DFT results

formula & symmetry & case & method & remark & result \\
\hline
SnSiO$_{4}$ & C222$_{1}$, No. 20 & V$_\text{O}^{×}$ center (site 2 of 2), 24-site supercell, all Δμ = 0 relative to the elemental phases & PBEsol+D3(BJ) & doubtful: it includes the strain energy of another functional's geometry & E$_{f}$ 3.60 eV \\
TiVMnCo & P4mm & - & PET-OMat-S (machine-learned potential) & - & bulk modulus B 185 GPa \\
TiSnO$_{4}$ & P6$_{3}$mc, No. 186 & - & LDA & - & volume per atom 25.6 Å³ per atom \\
Sc$_{4}$Sb$_{3}$AsSe$_{8}$Te$_{4}$ & R3m, No. 160 & - & PET-OMAD-S+D3(BJ) (machine-learned potential) & - & elastic stiffness constant C$_{44}$ 47.86 GPa; max. Γ phonon freq. (computed cell) 267.9 1/cm; energy of mixing ΔE$_{mix}$ (reference states: ScSbSe$_{2}$Te and ScAsSe$_{2}$Te, both in space group R3m) 1.744 meV per atom; Poisson's ratio (Voigt–Reuss–Hill average) 0.244 \\
HfZr$_{7}$N$_{8}$ & C2/m, No. 12 & V$_\text{Zr}^{×}$ center (site 1 of 4), 32-site supercell, all Δμ = 0 relative to the elemental phases & r2SCAN+D3(BJ)-ATM & doubtful: it includes the strain energy of another functional's geometry & E$_{f}$ 2.41 eV \\
rock-salt tin monophosphide (001) surface & Fm$\bar{3}$m, No. 225 & 5.6 Å slab & PBE & - & N(E) within ~0.2 eV of E$_{F}$ 0.357 states/eV per atom \\
Ge$_{2}$HfSi$_{3}$N$_{8}$ & Pm, No. 6 & - & PET-OMAD-S (machine-learned potential) & - & volume per atom 11.9 Å³ per atom \\
Zn$_{2}$PI & R3m, No. 160 & two-dimensional (2D) nanosheet, layer count 2 & PBE+D3(BJ) & - & CBM effective mass 0.19 m₀ \\